r²SCAN predicts that a neutral O vacancy (4-fold site) in Ca2IrO4 (Cmmm) (28-atom cell, from the pure elements) has a formation energy of 3.7 eV.

HSE06 gives a neutral Sb vacancy (site 5 of 5) in In6GaAs2Sb5 (Cm) (42-atom cell, from the pure elements) (remark: doubtful: it includes the strain energy of another functional's geometry) a formation energy of 2.7 eV.

MS0 gives the neutral point defect Nb_Te in LiNbTe₂ (P6₃/mmc) (32-atom cell, from the pure elements) (remark: doubtful: it includes the strain energy of another functional's geometry) a formation energy of 4.8 eV.

r²SCAN gives a (101̄0) slab of IrCo₄Pt (P3̄m1) (11.3 Å film) a specific surface energy of 2.2 J/m^2.